First-principles data

Within r²SCAN, Re(Ca) in fluorite CaF2 (remark: the spin is unsure) is found to have a μ_Re in the PAW sphere at defect charge state q = 0 of 2.68 Bohr magnetons, a μ_Re in the PAW sphere at defect charge state q = -1 of 1.77 Bohr magnetons, a μ_Re in the PAW sphere at defect charge state q = -2 of 2.70 Bohr magnetons, a μ_Re in the PAW sphere at defect charge state q = -3 of 3.50 Bohr magnetons and a μ_Re in the PAW sphere at defect charge state q = -4 of 2.74 Bohr magnetons.